First-principles data

clean Cu(111) vs. SiOCH modelled as methylated a-SiO2 with 2.8 Si-CH3/nm² and 1.4 OH/nm², initial uptake of RuO4 after the inhibitor methanesulfonic acid (100 Pa; a full layer wherever it stays), precursor pressure at the surface 10 Pa / transition-state theory on optB88-vdW//r²SCAN+rVV10 (no better than guessing on published processes) (remark: r2SCAN+rVV10 missed its lab check on sticking probabilities; first steps on ideal surfaces, not a film's selectivity; one patch of a glass that a learned potential made; the slab may have a lower form; this approach missed its lab check on selectivity; uptake on Cu(111) is rough; uptake on SiOCH may be too low) / log10 of the uptake rate on Cu(111) over that on SiOCH (150 °C) -1.5